{"compound": "Hf-doped InGaZnO4 (R3m, 6.25% of Zn sites, 7.7×10²⁰ cm⁻³)", "system": "periodically doped crystal, Ga and Zn segregated by layer, neutral dopants, cell held at the pristine r2SCAN size and shape, no spin-orbit interaction", "method": "LAK on r2SCAN geometries", "remark": "not checked against measurements", "shift of the valence band edge on doping (aligned at the host's cores) [eV]": -0.078, "spectral weight kept by the valence band edge [%]": 80, "share of the valence band edge on Hf [%]": 0.1, "shift of the conduction band edge on doping (aligned at the host's cores) [eV]": -0.030, "spectral weight kept by the conduction band edge [%]": 99, "share of the conduction band edge on Hf [%]": 0.6}
{"compound": "(101)-oriented α-cristobalite SiO2 with a single-silanol surface concentration of 4.9 × 10¹⁴ cm⁻²", "system": "C atom (in C2HO3Ru; bonded to O and Ru; one of 2 alike) of the adsorbed product of the step O-Ru(C5H5)(CO)2* + H2O → O-Ru(OH)(CO)2* + CpH (earlier: RuCpEt(CO)2 binds at O-H and loses Et as C2H6), surface coverage 0.61 nm⁻²", "method": "r2SCAN on r2SCAN+rVV10 geometries", "remark": "the product may have lower forms; less sure, as electrons probably drifted into a level that the hole pulls down", "Bader charge of C (with the core hole, counting its charge) [e]": 0.47, "adsorbate's gain of Bader electrons with the core hole (which overstates the charge transfer)": 0.30}
{"compound": "diamond (C)", "system": "copper at a substitutional site (Cu_C), charge state -1, 2 unpaired electrons, free-carrier scattering neglected, defect concentration 1 × 10²⁰ cm⁻³", "method": "HSE06 (partly with r2SCAN force constants) + T-matrix and Boltzmann transport", "remark": "the same calculation in r2SCAN missed its lab check on dopants that give free carriers; leaves out scattering by the defect's spin or reorientation; rough, as its spin state depends on the k-points", "reduction of the lattice thermal conductivity at 300 K [%]": 82, "added thermal resistivity at 300 K [m K/kW]": 1.7}
{"compound": "aqueous HF + Sn(OH)3(OSn(OH)3) reaction that gives SnF(OH)3 + Sn(OH)4", "system": "1 M undissociated species in pure water, implicit solvent only", "method": "ωB97M-V/C-PCM//B3LYP-D4", "remark": "checked against only a few measurements", "Gibbs energy of reaction at 25 °C [kJ/mol]": -29.8}
{"compound": "wurtzite-structure AlN with 25% of its cation sites occupied by Sc", "system": "zero pressure, one Al36Sc12N48 SQS", "method": "HSE06 hybrid DFT", "remark": "the same calculation in r2SCAN+rVV10 missed its lab check", "electromechanical coupling kt² [%]": 16.6}
{"compound": "gas-phase reaction InCl2(NEtMe) → InHCl2 + MeN=CHMe", "method": "CCSD(T)//PBE0-D3(BJ)", "remark": "not checked against measurements", "activation enthalpy at 298 K (one step) [kJ/mol]": 148.3}
{"compound": "Si-doped GaN (P63mc, 2.78% of N sites substituted, 1.2×10²¹ cm⁻³)", "system": "neutral dopants arranged periodically, fixed undoped r2SCAN cell, without spin-orbit interaction", "method": "r2SCAN meta-GGA", "remark": "not checked against measurements", "magnetic moment per dopant [μB]": 1, "magnetic moment on Si [μB]": 0.18, "magnetic moment on Si's neighbors [μB]": 0.15}
{"compound": "alpha-MoSi2", "system": "antimony substitutional on molybdenum (Sb_Mo)", "method": "RPBE", "remark": "not checked against measurements", "relaxation volume [Å³]": 16.8, "slope of the formation energy with tensile biaxial strain in the (001) plane [meV/%]": -374, "slope of the formation energy with tensile strain under uniaxial stress along [100] [meV/%]": -141}
{"compound": "CHC(O)CHC(C)O(ads) on Rh(211)", "method": "rev-vdW-DF2", "net Bader charge on the adsorbate [e]": -1.11, "work function change on adsorption (one adsorbate per 1.07 nm²) [eV]": -0.01, "highest harmonic wavenumber of the adsorbate [cm-1]": 3019}
{"compound": "amorphous Si3N4 functionalized with fluorine at 4.3 atoms/nm² and NH at 4.3 groups/nm²", "system": "reaction N-H* + MoF6 → N-MoF5* + HF, 1.16 nm² supercell", "method": "optB88-vdW//r2SCAN+rVV10", "remark": "r2SCAN+rVV10 missed its lab check on barriers; its edge-sharing tetrahedra may be unusually reactive; one patch of a glass that a learned potential made; the slab has a lower form", "activation barrier (from the adsorbed state) [eV]": 0.97, "transition-state energy (relative to the separated reactants) [eV]": 0.50}
{"compound": "gallium–cadmium neutral-atom pair in isolation", "system": "lowest electronic state found, classical scattering, repulsive part of the potential, Ga projectile on a stationary Cd target, lab-frame energy", "method": "scalar-relativistic r2SCAN", "remark": "not checked against measurements", "nuclear stopping cross section (at 162 eV) [eV Å²]": 341, "nuclear stopping cross section (at 486 eV) [eV Å²]": 657, "nuclear stopping cross section (at 1620 eV) [eV Å²]": 1190, "nuclear stopping cross section (at 4861 eV) [eV Å²]": 1890}
{"compound": "the reaction cyclo[C(CH3)CH2CH2CH2CH]* → cyclo[C(CH3)CH2CH2CHCH]* + H* on Ru(0001)", "method": "harmonic transition-state theory on RPBE//rev-vdW-DF2", "log10 of the backward rate constant in s⁻¹ (300 °C, per site at unit coverages)": 7.9, "log10 of the reaction probability per collision from the gas (300 °C)": -8.4}
{"compound": "amorphous indium gallium zinc oxide with an atomic ratio of In:Ga:Zn = 1:3:2", "system": "In atom (bonded to 5 O; 3.69 Å from the defect) at interstitial H (charge -1; as H on metal; nearest metals Zn at 1.6 Å, Ga at 2.2 Å, Zn at 2.7 Å, Ga at 2.9 Å and In at 3.0 Å)", "method": "r2SCAN meta-GGA", "remark": "such values missed their lab check, which had only other elements; a learned potential made the glass; usually not the lowest form at this charge", "quadrupole coupling C_Q of ¹¹⁵In [MHz]": 240, "field-gradient asymmetry η": 0.51}
{"compound": "SiC", "space_group": "P6_3mc", "system": "4H, equibiaxial tensile strain in the (0001) plane, out-of-plane stress relaxed", "method": "r2SCAN meta-GGA", "mean in-plane true stress (at 12% biaxial strain) [GPa]": 43.4, "mean in-plane true stress (at 14% biaxial strain) [GPa]": 45.9, "mean in-plane true stress (at 16% biaxial strain) [GPa]": 47.6, "mean in-plane true stress (at 18% biaxial strain) [GPa]": 48.5, "mean in-plane true stress (at 20% biaxial strain) [GPa]": 48.7, "mean in-plane true stress (at 22% biaxial strain) [GPa]": 48.5}
{"compound": "hydrogen–tin neutral-atom pair in isolation", "system": "μ < 0 if Sn is δ−, lowest-energy electronic solution found", "method": "scalar-relativistic r2SCAN", "dipole moment (0.6 Å apart) [D]": -0.11, "dipole moment (0.7 Å apart) [D]": -0.22, "dipole moment (0.8 Å apart) [D]": -0.27, "dipole moment (0.9 Å apart) [D]": -1.63, "dipole moment (1 Å apart) [D]": -1.57, "dipole moment (1.1 Å apart) [D]": -1.42}
{"compound": "HF-mediated splitting of the Al–O bond in the Al(OH)2(H2O)-OSi(OH)3 cluster model of aluminum silicate in aqueous media", "system": "3 additional explicit H₂O, etchant at 1 mol L⁻¹, path starting with binding of the new group at the metal center", "method": "PBE0-D3(BJ)/SMD//B3LYP-D4", "remark": "this method missed its lab check; the change with temperature is unreliable; the metal has fewer neighbors than in many solids, so may react far more easily than its film; the metal may hold too few waters; ωB97M-V's barriers on metals are below measured ones; forms with a further bridge, which can be much lower, were left out", "log10 of the Eyring rate per bond in s⁻¹ (80 °C, 1 mol/L of etchant)": 5.7}